Simulation summary

Co substituting for Si at the coincidence interface of B20 CoSi(001) with TiN(001), substituting for Si 1.3 Å from the interface plane, one antisite atom per 0.77 nm², matched at 4:9 surface cells, rotated by 0°, TiN strained by -2.4% and -2.4% by DFT (r2SCAN) (remark: not checked against measurements; an idealized interface, with no sites tried inside the TiN; the host has moments that may be an artifact; the interface was relaxed in a higher electronic state) -> impurity segregation energy with respect to a substitutional lattice site in bulk CoSi (negative if bound) -0.51 eV
arsenic substituting for silicon at the B20 CoSi(001)–O-terminated α-quartz SiO2(0001) coincidence interface, substituting for Si 1.3 Å from the interface plane, one solute atom per 1.54 nm², matched at 8:7 surface cells, rotated by 0°, SiO2 strained by 2.9% and 1.8% by DFT (r2SCAN) (remark: not checked against measurements; an idealized interface, with no sites tried inside the SiO2; the partner has distorted; the host has moments that may be an artifact; the interface was relaxed in a higher electronic state) -> impurity segregation energy with respect to a substitutional lattice site in bulk CoSi (negative if bound) -1.11 eV
S substituting for Co at the coincidence interface of B20 CoSi(001) with two sheets of graphene, substituting for Co 1.0 Å from the interface plane, one solute atom per 0.77 nm², matched at 4:15 surface cells, rotated by 15°, graphene strained by 0.8% and -3% by r2SCAN+rVV10 (remark: not checked against measurements; an idealized interface, with no sites tried inside the graphene; may not be fully relaxed; the host has moments that may be an artifact; the interface was relaxed in a higher electronic state; the solute relaxes over 1 Å off that site) -> impurity segregation energy with respect to a substitutional lattice site in bulk CoSi (negative if bound) -4.40 eV
Sb substituting for Si at the coincidence interface of B20 CoSi(001) with Ta-terminated WC-type TaN(0001), substituting for Si 1.5 Å from the interface plane, one solute atom per 1.54 nm², matched at 8:21 surface cells, rotated by 0°, TaN strained by -0.5% and -1.5% by DFT (r2SCAN) (remark: not checked against measurements; an idealized interface, with no sites tried inside the TaN; the host has moments that may be an artifact; the interface was relaxed in a higher electronic state) -> impurity segregation energy with respect to a substitutional lattice site in bulk CoSi (negative if bound) -1.09 eV